r2SCAN+rVV10 with HSE06 band edges gives Pm-3m SrMg(100) on Fm-3m CsF(100) (remark: this method failed a lab check: a barrier's change between two metals on one substrate) an Ec − EF at the interface of 0.736 eV and an EF − Ev at the interface of 6.61 eV.

r2SCAN with HSE06 band edges predicts that the InGaAs2 (110)–Na interface (remark: this method failed a lab check: a barrier's change between two contacts on one III–V crystal; this method failed a lab check: a barrier's change between two nitrides or other such compounds on Si or Ge) has an Ec − EF at the interface of -0.336 eV and an EF − Ev at the interface of 0.855 eV.

r2SCAN+rVV10 with HSE06 band edges gives a Pd (111) contact to ZrS3 monolayer (remark: the sheet didn't stay whole; this method failed a lab check: a barrier's change between two contacts, against spectra) an Ec − EF at the interface of 0.549 eV and an EF − Ev at the interface of 1.48 eV.

r2SCAN+rVV10 with HSE06 band edges predicts that a tetragonal TaNi2 (112) contact on cubic CaTe (100) (remark: this method failed a lab check: a barrier's change between two metals on one substrate) has an Ec − EF at the interface of 0.636 eV and an EF − Ev at the interface of 1.39 eV.

r2SCAN+rVV10 with HSE06 band edges gives Fm-3m Yb(111) on Fd-3m C(111) (remark: this method failed a lab check: a barrier's change between two metals on one substrate) an Ec − EF at the interface of 4.10 eV and an EF − Ev at the interface of 1.20 eV.

r2SCAN+rVV10 with HSE06 band edges gives a cubic Cu (110) contact on tetragonal Cu2ZnSiTe4 (110) (remark: this method failed a lab check: a barrier's change between two metals on one substrate) an Ec − EF at the interface of 0.478 eV and an EF − Ev at the interface of 0.401 eV.

r2SCAN+rVV10 with HSE06 band edges gives a tetragonal TiAl (110) contact on monoclinic SrBiO3 (010) (remark: this method failed a lab check: a barrier's change between two metals on one substrate) an Ec − EF at the interface of 0.0312 eV and an EF − Ev at the interface of 1.06 eV.

r2SCAN with HSE06 band edges predicts that the AlGaSb2 (001)–Sm interface (remark: this method failed a lab check: a barrier's change between two contacts on one III–V crystal; this method failed a lab check: a barrier's change between two nitrides or other such compounds on Si or Ge; 4f levels left out) has an Ec − EF at the interface of 0.127 eV and an EF − Ev at the interface of 0.721 eV.